First-principles data

formula	system	method	remark	activation enthalpy at 298 K (from separated reactants, doublet path) [kJ/mol]
gas-phase protolysis Cu(dmap)2 + CH3CH(CH3)OH → Cu(CH3CH(CH3)O)(dmap) + Hdmap	Hdmap: 1-dimethylamino-2-propanol, dmap: 1-dimethylamino-2-propoxide	r2SCAN-D4//ωB97X-D3(BJ)	the same calculation in ωB97M-V missed its lab check on activation energies; the saddle lies below the separated products	-15.6